rhombohedral Na3GdBr3Cl3 (R3) was studied in DFT-HSE06, where its computed smallest valence-to-conduction band separation at the same k-point equals 5.70 eV. hexagonal MnAl5 (P6_322) was studied in DFT-r2SCAN, where its stiffness coefficient c11 equals 172 GPa, its stiffness coefficient c12 equals 40.8 GPa, its stiffness coefficient c13 equals 36.0 GPa, its stiffness coefficient c33 equals 171 GPa and its stiffness coefficient c44 equals 63.3 GPa.